DFT results

At the r2SCAN ΔSCF on r2SCAN+rVV10 geometries level, a C atom (in C2H6N; bonded to 3 H and N) of reacted SiMe2(NMe2)2 (split into C4H10NSi (on Ti), 2 × H (on Ti) and C2H6N (on Ti)) on Ti(0001) (clean surface) (adsorbate coverage of 0.84 per nm²) (remark: its lab check passed, but had no case like this; other products may be lower) shows a core-level C 1s binding energy (from the Fermi level, calibrated to one measured line) of 285.67 eV.

At the RPBE on rescaled r2SCAN geometries level, one additional O atom incorporated in an amorphous NbN matrix (not ZPE-corrected, lowest-energy site of one cell, surrounding Nb atoms at 2.09, 2.15, 2.25 and 2.39 Å) (remark: not checked against measurements; a most stable site has a host atom moved to another place, and a lower one may have been missed; a learned potential made the glass) shows a solution energy at the most stable site (per atom, from triplet O2 gas) of -3.27 eV.